NbCo4Ag [F-43m] / rMS-RPBEl (remark: doubtful) / energy of formation 0.00 eV per atom
Hg2Al [#186] / r2SCAN+rVV10 / energy of formation 0.16 eV per atom